crystal  space group  method  B_0 [GPa]  observed
BeB2C2  #9  r2SCAN meta-GGA  184  -
TaCrN2  #160  r2SCAN meta-GGA  313  -
RhSb  #62  r2SCAN meta-GGA  147  -
Au3MnZr12  #202  DFT (PBEsol)  121  -
MgNiFeRuO6  R3  r²SCAN+U  182  -
TlSc3C  #221  r2SCAN meta-GGA  105  -
cotunnite-type titania  #62  r2SCAN meta-GGA  170  TiO2 (tetragonal): bulk modulus = 206 GPa (polycrystal, 293 K, isotropic average from single-crystal data)
Nb7Mg9O24  #146  r2SCAN meta-GGA  173  -